First-principles data

LDA run on Lu₂SbPO₈ [P4̄2m, tetragonal] (remark: doubtful: it includes the strain energy of another functional's geometry) finished: energy of mixing from LuPO4 and LuSbO4 in the P4/nbm structure = 37.99 meV/atom